Calculated properties

| compound | space group | case | theory | remark | result |
|---|---|---|---|---|---|
| rhombohedral Ir$_{4}$SbAs$_{3}$S$_{4}$ | R3 | - | PET-OMat-S (machine-learned potential) | - | shear modulus (Hill average) 95.53 GPa; Young's modulus (Hill average) 236.1 GPa; highest zone-centre vibration of the computed cell 378.0 cm⁻¹; energy of mixing from IrSbS and IrAsS in the P213 structure 21.60 meV/atom; Poisson's ratio (Hill average) 0.236; longitudinal speed of sound in a polycrystal 5.268 km/s |
| alpha-arsenic telluride | - | Zr on the Te site (ZrTe) (site 1 of 3), substituted fraction x = 1/18 | MS1 | doubtful: it includes the strain energy of another functional's geometry | substitution energy -0.14 eV |
| rhombohedral CrGaB$_{2}$O$_{6}$ | R$\bar{3}$ | neutral missing B atom (VB), 40-site supercell | GW (G0W0 from r²SCAN) | doubtful | computed widest gap near the Fermi level 1.679 eV |
| orthorhombic HgZn$_{3}$Te$_{4}$ | Pmm2 | neutral Te interstitial ($\mathrm{Te_{i}}$), 32-atom supercell, referenced to the pure elements | hybrid DFT (HSE06) | doubtful: it includes the strain energy of another functional's geometry | formation energy 2.43 eV |